Computed values

r2SCAN+rVV10 gives SnGeTe2 (space group R3m) a formation energy of -0.16 eV per atom.

r2SCAN predicts that Ca₂Cu (space group Pnma) has a formation energy of -0.08 eV per atom.

HSE06 gives Cu2ZnGeSe4 (space group I-4) a formation energy of -0.50 eV per atom.

r2SCAN+rVV10 gives Ca₃Ga₂N₄ (space group C2/c) a formation energy of -0.99 eV per atom.

r2SCAN+rVV10 predicts that CsKPdSe₂ (space group Pmmn) has a formation energy of -1.06 eV per atom.

r2SCAN gives Rb3TeO4F (space group P-43m) a formation energy of -1.80 eV per atom.

r2SCAN predicts that Pr₄O₄Se₃ (space group Amm2) has a formation energy of -2.99 eV per atom.

r2SCAN+rVV10 gives K₂Ge₃O₇ (space group C2/c) a formation energy of -1.94 eV per atom.

r2SCAN predicts that CsRuPt3P2 (space group P4/nmm) has a formation energy of -0.55 eV per atom.

r2SCAN gives RbKAu₂ (space group R-3m) a formation energy of -0.26 eV per atom.

r2SCAN+rVV10 predicts that Li₈BaCd (space group C2/m) has a formation energy of -0.03 eV per atom.

r2SCAN+rVV10 predicts that LuH₃ (space group P6₃/mmc) has a formation energy of -0.70 eV per atom.

r2SCAN+rVV10 gives BaAu₂O₄ (space group I4₁/a) a formation energy of -1.26 eV per atom.

r2SCAN predicts that LiMgCl3 (space group R3c) has a formation energy of -2.11 eV per atom.

r2SCAN+rVV10 gives BaZnAlI7 (space group P1) a formation energy of -1.09 eV per atom.

r2SCAN predicts that ThRhSb (space group P63mc) has a formation energy of -1.09 eV per atom.

optB86b-vdW predicts that Ba₄P₂I (space group R-3m) has a formation energy of -1.25 eV per atom.

r2SCAN predicts that LaP3O9 (space group C2221) has a formation energy of -2.73 eV per atom.

HSE06 gives LiBaCl3 (space group P4/mbm) a formation energy of -2.39 eV per atom.

r2SCAN gives NaSbO₃ (space group R-3c) a formation energy of -1.73 eV per atom.

r2SCAN predicts that Ca₂AgAuSb₂ (space group Pmc2₁) has a formation energy of -0.86 eV per atom.

r2SCAN predicts that LuZn₂SbO₆ (space group R3) has a formation energy of -2.18 eV per atom.

r2SCAN+rVV10 predicts that PI₃ (space group P6₃) has a formation energy of -0.05 eV per atom. Experiment gives it a formation enthalpy of -10.9 kcal/mol, or -0.118 eV/atom (hexagonal, 298 K).

PBE gives ThZrSn (space group I4/mmm) a formation energy of -0.46 eV per atom.

HSE06 predicts that Ra₂TiO₄ (space group P2₁/c) has a formation energy of -3.01 eV per atom.

r2SCAN+rVV10 gives Hg₂ZnCl₄ (space group Pnma) a formation energy of -0.94 eV per atom.

r2SCAN predicts that Li₆PbSi (space group R-3m) has a formation energy of -0.29 eV per atom.

r2SCAN+rVV10 predicts that Pd₂OCl₂ (space group I4₁/amd) has a formation energy of -0.63 eV per atom.

vdW-DF3-opt2 gives β-As₂Te₃ a formation energy of -0.01 eV per atom. Experimentally, As2Te3 (monoclinic, C2/m) has a formation enthalpy of -37.7 kJ/mol (298.15 K).

r2SCAN predicts that K5Na5Ga2O8 (space group P21) has a formation energy of -1.66 eV per atom.

r2SCAN+rVV10 predicts that Cd₇In₂Te₁₀ (space group C2) has a formation energy of -0.49 eV per atom.

r2SCAN gives NaCaAlF₆ (space group P312) a formation energy of -3.81 eV per atom.